DFT results

At the PBEsol level, V2Mo2Si7Ge (Cm, no. 8) shows a longitudinal wave speed c_L in a polycrystal of 8.247 km/s, a transverse sound velocity v_t of the polycrystalline aggregate of 5.113 km/s and a Debye characteristic temperature from elastic data of 711.8 K.
According to PBEsol, HfTe3Se (Ama2) has a longitudinal wave speed c_L in a polycrystal of 2.920 km/s, a transverse sound velocity v_t of the polycrystalline aggregate of 1.847 km/s and a Debye characteristic temperature from elastic data of 198.0 K.
According to PBEsol, Rb2AlGaSe3S (P1, no. 1) has a longitudinal wave speed c_L in a polycrystal of 2.633 km/s, a transverse sound velocity v_t of the polycrystalline aggregate of 1.436 km/s and a Debye characteristic temperature from elastic data of 153.1 K.
At the r²SCAN level, VSn2O6 (C2/m, no. 12) shows a longitudinal wave speed c_L in a polycrystal of 6.242 km/s, a transverse sound velocity v_t of the polycrystalline aggregate of 3.240 km/s and a Debye characteristic temperature from elastic data of 474.4 K.